Calculated properties

With r2SCAN meta-GGA, we obtain for Si-site As (As(Si)) in Co3Si (P63/mmc, hexagonal) (site fraction 1/6) a density of states within about 0.4 eV of the Fermi level of 1.065 states/eV per atom.
Calculations on a neutral Al interstitial in LaRuPd2Al4 (R-3m) (32-atom cell) with HSE06 hybrid DFT yield a density of states within about 0.4 eV of the Fermi level of 0.335 states/eV per atom.
Calculations on LaPdSi (Fdd2, orthorhombic) with r2SCAN meta-GGA yield a volume of 22.4 Å³ per atom.
With r2SCAN meta-GGA, we obtain for O-site N (N(O)) (site 1 of 7) in Al2Ti2GeO9 (C2/m, monoclinic) (site fraction 1/18) a substitution energy of 4.67 eV.
With HSE06 hybrid DFT, we obtain for a (110) slab of MnPd8 (I4/mmm, tetragonal) (t_film = 11.6 Å) (remark: doubtful: it includes the strain energy of another functional's geometry) a surface energy of 1.49 J/m².
Calculations on Cu-site Au (Au(Cu)) (next to 2 Al, 8 Cu and 2 Ni) in NiCu6Al (P4/mmm, tetragonal) (site fraction 1/24) with HSE06 hybrid DFT yield a density of states within about 0.4 eV of the Fermi level of 0.279 states/eV per atom.
Calculations on Ga-site In (In(Ga)) (site 1 of 5) in Ga5AlAs4Sb2 (P3m1, trigonal) (site fraction 1/20) with DFT (PBEsol) yield a theoretical gap between filled and empty levels of 0.000 eV.
Calculations on In-site Cd (Cd(In)) in In6Ga2PtO8 (Fm-3m, cubic) (site fraction 1/12) with r2SCAN+rVV10 (remark: doubtful) yield a theoretical gap between filled and empty levels of 0.081 eV.